Computed values

At the level of a mean-field microkinetic model on r²SCAN+rVV10//rev-vdW-DF2 (worse than guessing on published processes), thermal-mode ALD of Mo$_{5}$Si$_{3}$, step 1 MoO$_{2}$Br$_{2}$, step 2 SiH$_{3}$CH$_{3}$, on the Si-terminated Mo$_{5}$Si$_{3}$(110) growth surface (doses: 10 Pa for 2 s then 100 Pa for 10 s, with 5 s purges) (remark: this model missed its lab check; some by-products' volatility is assumed; saturation is unsure, as dense layers rebuild the surface; no growth of Mo5Si3, with solid C favoured; that may be false, as this functional puts deposition too far uphill) shows a net growth per cycle (GPC) of Mo at 100 °C of 0.00 atoms/nm², a net growth per cycle (GPC) of Si at 100 °C of 0.00 atoms/nm², a net growth per cycle (GPC) of Mo at 200 °C of 0.00 atoms/nm² and a net growth per cycle (GPC) of Si at 200 °C of 0.00 atoms/nm².
According to RPBE ΔSCF on r²SCAN+rVV10 geometries, a surface W atom (bonded to O and 10 W, and to Cl of the adsorbate; 1.1 Å below the adsorbate-free surface's top heavy atom; one of 2 alike) beside the adsorbed product of the step MoO2Cl2 → MoO2Cl* + Cl* on W(110)-(2×1) with 0.5 ML of O in threefold hollow sites (adsorption density 0.88 nm⁻²) (remark: its lab check passed, but had no case like this; the product may have lower forms) has a W 4f7/2 binding energy (referenced to the Fermi level, calibrated to one measured line) of 31.57 eV and a binding energy offset of the tungsten 4f7/2 photoemission peak from the substrate's own peak of 0.18 eV.